We ran DFT (LDA) on SnSi3O8 [Pmmm] and found that its atomic volume is 8.8 Å³ per atom.

We ran DFT-r2SCAN on Ag6AsPS8 [Pm, monoclinic] (-1.6% uniaxial strain along [100]) and found that its atomic volume is 21.9 Å³ per atom.